Simulation summary

Tl2MnBrCl5 (I4mm, No. 107) by PBEsol -> MAE density (easy axis if positive) -0.141 MJ/m³, element-resolved orbital moment for the most magnetic element -0.002 μ_B, mixing enthalpy with respect to Fm-3m Tl2MnBr6 and Fm-3m Tl2MnCl6 1.158 meV atom⁻¹, Hill-averaged Poisson ratio 0.305, vL (polycrystal) 2.484 km s⁻¹, transverse sound velocity vt of the polycrystalline aggregate 1.315 km s⁻¹